SrBa3 [No. 63] / DFT (r2SCAN) / lattice parameter a: 9.998 Å / b: 14.12 Å / lattice parameter c: 7.088 Å
NiBaO2 [No. 63], Ir_{Ni}, 25% Ir / DFT (r2SCAN) / lattice parameter a: 5.716 Å / b: 9.320 Å / lattice parameter c: 4.806 Å / average distance from the impurity site to the 4 nearest atoms: 2.048 Å / relative change in volume per atom: 2.045 %
SrCuGe [P4/nmm] / DFT (r2SCAN) / lattice parameter a: 4.370 Å / lattice parameter c: 7.051 Å
AlAsO4 [P21] / hybrid DFT (HSE06) / lattice parameter a: 5.161 Å / b: 8.707 Å / lattice parameter c: 5.233 Å